DFT results

DFT (PBEsol) predicts that a neutral platinum-site vacancy in Y<sub>4</sub>PtAl<sub>3</sub> (space group Pmm2) (32-site supercell) has a density of states within about 0.4 eV of the Fermi level of 0.914 states/eV per atom.
HSE06 hybrid DFT predicts that Ta4Ir4Al7Pb (space group I4/mmm) (middle pair) has a density of states within about 0.4 eV of the Fermi level of 0.254 states/eV per atom.
HSE06 hybrid DFT predicts that Mg<sub>2</sub>Cu<sub>3</sub>Ga (space group P6<sub>3</sub>/mmc) has a formation energy of -0.24 eV/atom.
HSE12s+SOC predicts that the (001) facet of RbSbO<sub>2</sub> (space group C2/c) (slab thickness = 9.3 Å) (remark: doubtful: it includes the strain energy of another functional's geometry) has a surface energy of 0.28 J/m2.
DFT (PBEsol) predicts that Y<sub>5</sub>N (space group R-3m) has an elastic constant C33 of 114.9 GPa, an elastic constant C44 of 15.34 GPa, a Poisson's ratio (Hill average) of 0.287, a longitudinal speed of sound in a polycrystal of 4.327 km/s, a transverse speed of sound in a polycrystal of 2.366 km/s and an elastic Debye temperature of 266.7 K.
HSE06 hybrid DFT predicts that CsTlZn2Sb2 (space group P-3m1) has a volume of 33.3 Å³/atom.
DFT (PBEsol) gives the (110) surface of La2RuPd (space group Fm-3m) (7.5 Å film) a density of states within about 0.2 eV of the Fermi level of 0.839 states/eV per atom.
HSE06 hybrid DFT gives a neutral Si-on-Al antisite in GdAl2Si2 (space group P-3m1) (30-atom cell) a density of states within about 0.4 eV of the Fermi level of 0.271 states/eV per atom, a spin polarisation near the Fermi level of 4.38 %, a net spin moment of the cell of 43.27 μB and a largest spin moment on one atom of 7.145 μB.
optB88-vdW gives the (001) facet of CsAuSe<sub>2</sub>S (space group C2/c) (slab thickness = 14.1 Å) an electron affinity of 3.40 eV.
r2SCAN meta-GGA predicts that a substitutional aluminum impurity at the silicon site in MgSnSi<sub>2</sub>O<sub>7</sub> (space group C2) (1/6 substitution) has a substitution energy of 2.38 eV.
HSE06 hybrid DFT predicts that a substitutional cadmium impurity at the titanium site in Ti<sub>3</sub>InN (space group R-3m) (1/21 substitution) (remark: doubtful: it includes the strain energy of another functional's geometry) has a substitution energy of 2.49 eV.
mBEEF gives a substitutional niobium impurity at the lanthanum site in La<sub>2</sub>BiO<sub>2</sub> (space group I4/mmm) (1/10 substitution) a density of states within about 0.4 eV of the Fermi level of 0.285 states/eV per atom.